{"formula": "GaBiLa2Br3", "sg": "P4/mmm, No. 123", "xc": "r²SCAN", "remark": "doubtful: the cell and its end members may not have kept one structure", "alloy formation enthalpy from the Pm-3m parent compounds La3GaBr3 and Bi3GaBr3 [meV per atom]": 14.73}